DFT results

Q: What does RPBE give for fcc Cu asymmetric Σ75 grain boundary (3 $\bar{4}$ 0)/(2 $\bar{1}$1 10) (52.2°) with interstitial O (ML-potential energy ranking 50 of 96 (1 = lowest energy), solute loading 1.04 atoms per nm²) (remark: not checked against measurements)?
A: The segregation energy relative to the most stable bulk Cu site (negative = bound) is -0.70 eV.